Calculated properties

PBEsol run on AgCu2In (F-43m, cubic), external pressure of 8 GPa finished: volume = 14.2 Å³/atom